First-principles data

With GGA-PBEsol, we obtain for Ru3Ir (space group Imm2) (+0.8% biaxial strain in the (100) plane) a longest distance from Ru to its first shell of neighbours of 2.715 Å and a strain normal to the (100) plane of -0.479 %.

Calculations on trigonal MoRu (space group P-3m1) with PET-OMat-S (machine-learned potential) yield an energy of formation of 0.13 eV/atom.

Calculations on orthorhombic HfTaNb2N4 (space group Pmm2) (-1% equibiaxial strain in (001)) with LDA yield a volume of 10.3 Å³/atom.

Calculations on monoclinic Ga5BP6 (space group Cm) with GGA-PBEsol yield a static permittivity of 12.7.

With r²SCAN+rVV10, we obtain for orthorhombic NbTiReWS8 (space group Pmm2) (remark: doubtful: it includes the strain energy of another functional's geometry) an energy of formation of -1.01 eV/atom.

With MACE-MPA-0 (machine-learned potential), we obtain for rhombohedral FeMnSSe (space group R3m) (+1.2% equibiaxial strain in (10-10)) an energy relative to the unstrained cell of 1.544 meV/atom and a mean in-plane stress, positive in tension of 1.181 GPa.

Calculations on NbGa3 (space group I4/mmm) with MS2 (remark: doubtful: it includes the strain energy of another functional's geometry) yield an energy of formation of -0.42 eV/atom.

Calculations on rhombohedral ordered InP0.875As0.125 (space group R3) (uniaxially strained by -3.6% along [0001]) with PET-MAD-S 1.6 (machine-learned potential) yield a volume of 23.6 Å³/atom.